Simulation summary

With PBEsol+D3(BJ), we obtain for AlLaZnIn2 (I-4m2) (on the lattice of MgLaZnIn2) a density of states N(E) averaged over approximately EF ± 0.2 eV of 0.447 states/eV per atom. With r2SCAN+SOC, we obtain for monoclinic PbMgSnHgTe4 (P2/m, no. 10) a density of states N(E) averaged over approximately EF ± 0.4 eV of 0.304 states/eV per atom. With RPA@r2SCAN, we obtain for cubic lithium yttrium palladium silicide (LiYPdSi) (F-43m, no. 216) an E_f of -0.7 eV/atom. With DFT-PBEsol, we obtain for AlInV2O8 (C2/m) (remark: doubtful) an electron band mass of 4.30 m₀.